First-principles data

ωB97M-V//r²SCAN+rVV10 run on amorphous SiO2 with 4.1 OH per 100 Å² of surface, reaction [C4H12NSi]* + RuCpEt(CO)2 → [C4H12NSi]Ru(C5H5)Et(CO)* + CO (RuCpEt(CO)2 = dicarbonyl(cyclopentadienyl)(ethyl)ruthenium) at a full inhibitor layer of bis(dimethylamino)dimethylsilane (bound by SiMe2(NMe2)2 + H* → SiC4H12N* + C2H7N; 2.1 per nm²), less one molecule per cell,, 1.45 nm² periodic slab model (remark: not checked against measurements; an unconfirmed saddle; one patch of a glass that a learned potential made; the reference layer relaxed to a lower form; the slab has a lower form) finished: ETS relative to the separated reactants = 1.48 eV, Ea from the adsorbed state = 2.32 eV
transition-state theory on r²SCAN+rVV10 run on clean W(110) surface, reaction [C2H5O]* + HfI4 → I* + [C2H5O]HfI3 at a full inhibitor layer of ethanol (bound by EtOH → C2H5O* + ½ H2; 6.7 per nm²), less one molecule per cell,, in-plane cell area 1.48 nm², pressure of the gas 10 Pa (remark: not checked against measurements; from a constrained structure, not a true saddle; the reference layer relaxed to a lower form; the separated products may be too high; the top may be a constrained point on the way into the layer; with estimated vibrations) finished: log10 of net reaction events per site per second at 250 °C, disregarding competing reactions = -12.9, log10 of net reaction events per site per second at 350 °C, disregarding competing reactions = -11.1
transition-state theory on optB88-vdW//r²SCAN+rVV10 run on amorphous HfO2 with 6.7 OH per 100 Å² of surface, diethylzinc adsorbed on a full inhibitor layer of (dimethylamino)trimethylsilane (bound by SiMe3(NMe2) + H* → SiC3H9* + C2H7N; 2.5 per nm²), 1.19 nm² periodic slab model (remark: not checked against measurements; one patch of a glass that a learned potential made; with estimated vibrations) finished: Arrhenius Ea for molecular desorption at 250 °C = 0.60 eV, lg(k_des/s⁻¹), molecular desorption, T = 150 °C = 9.8, lg(k_des/s⁻¹), molecular desorption, T = 250 °C = 11.2, lg(k_des/s⁻¹), molecular desorption, T = 350 °C = 12.1
transition-state theory on optB88-vdW//r²SCAN+rVV10 run on bare TiN(100), reaction [C4H10O3P]* + Mo(CO)6 → [C4H10O3P]Mo(CO)5* + CO at a full inhibitor layer of butylphosphonic acid (bound by BuPO3H2 → PC4H10O3* + ½ H2; 5.6 per nm²), 1.78 nm² cell, gas at 10 Pa (remark: not checked against measurements; from a constrained structure, not a true saddle; with estimated vibrations) finished: kB T² d ln k/dT for the reaction from the adsorbed state at 250 °C = 7.47 eV, base-10 logarithm of the unimolecular rate constant from the adsorbed state in s⁻¹ at 250 °C = -61.4, lg of the reactive collision probability at the surface at 250 °C = -74.8
r²SCAN+rVV10 run on hydroxylated monoclinic ZrO2(-111), with 4.5 bridging OH per nm², carrying the product of Mo(PhEt)2 → Mo(PhEt)* + PhEt, reaction Mo(PhEt)* + H2 → Mo(H2)* + PhEt (with the co-reactant's H-H bond parted), 1.33 nm² periodic slab model (remark: the precursor's own reaction is doubtful; the saddle covers only an earlier part of the step) finished: dTS(Mo–H) of the bond formed in the reaction = 2.63 Å, Mo-C interatomic distance at the TS geometry (min. of 6 bonds broken in the reaction) = 2.21 Å, longest of the 6 scissile Mo–C bond lengths in the TS geometry = 2.28 Å, TS imaginary frequency (lower bound) = 159 1/cm
optB88-vdW//r²SCAN+rVV10 run on bare Ru(0001), HfCl4 adsorbed on a full inhibitor layer of 1-hexene (bound by BuCHCH2 → C6H11* + ½ H2; 4.4 per nm²), less one molecule per cell,, 1.57 nm² cell (remark: not checked against measurements; it binds more strongly between the inhibitors) finished: energy of molecular adsorption, with negative values meaning bound = -0.91 eV
transition-state theory on r²SCAN+rVV10 run on bare Cu(111), reaction Ru(PhEt)(Et-chd) → Ru(PhEt)* + Et-chd* (Ru(PhEt)(Et-chd) = (1-ethyl-1,4-cyclohexadiene)(ethylbenzene)ruthenium) at a full inhibitor layer of acetic acid (bound by AcOH → C2H3O2* + ½ H2; 6.7 per nm²), less one molecule per cell,, 1.48 nm² cell, gas at 10 Pa (remark: not checked against measurements; a surface atom is drawn up, over an unknown barrier; from a constrained structure, not a true saddle; the final products' energy is unknown; the inhibitors move aside, over an unknown barrier; with estimated vibrations) finished: log10 of net reaction events per site per second at 150 °C, disregarding competing reactions = -30.1, log10 of net reaction events per site per second at 250 °C, disregarding competing reactions = -24.2, log10 of net reaction events per site per second at 350 °C, disregarding competing reactions = -20.2
HSE06-D3(BJ)//r²SCAN+rVV10 run on β-Si3N4(0001) with 6.0 OH and 6.0 NH per nm², carrying the product of O-H* + Mo(PhEt)2 → O-Mo(PhEt)(PhEt·H)*, reaction Mo(PhEt)(PhEt·H)* + H2 → MoH(PhEt)(PhEt·H)* + H* (with that H on an atom that held the fragment), 1.50 nm² periodic slab model (remark: not checked against measurements; a lower path may exist; the reference surface relaxed to a lower form; the slab has a lower form; the surface rearranged as it relaxed) finished: Ea from the adsorbed state = 0.96 eV, ETS relative to the separated reactants = 0.86 eV